Computed values

With PET-OMAD-S (machine-learned potential), we obtain for rhombohedral ordered In$_{0.6}$Ga$_{0.4}$P$_{0.2}$Sb$_{0.8}$ (space group R3m, #160) a shear modulus (Hill average) of 22.84 GPa, a Young's modulus (Hill average) of 58.81 GPa, an elastic constant C11 of 79.48 GPa, an elastic constant C12 of 29.42 GPa, an elastic constant C13 of 26.14 GPa and an elastic constant C33 of 92.79 GPa.